| Crystal | Space group | Case | Functional | Mean atomic volume [A^3/atom] |
|---|---|---|---|---|
| ordered In₀.₅Ga₀.₅P | P3m1 | 2/2 SL | DFT (r2SCAN) | 22.9 |
| ZrScCu₄Ag₆ | Pmm2 | 1/1 SL | MACE-MPA-0 (machine-learned potential) | 16.7 |
| Sr2MnZnO2SeS | P3m1 | 1 + 1 superlattice | DFT (r2SCAN) | 20.4 |
| Ta3Nb3Te2 | R32 | 1 + 1 superlattice | PET-MAD-S 1.6 (machine-learned potential) | 18.2 |